DFT results

V3Al (Pm-3n) | r²SCAN | energy of formation: -0.16 eV/atom
GaVSe4 (Cmmm) | LDA (remark: doubtful: it includes the strain energy of another functional's geometry) | energy of formation: -0.35 eV/atom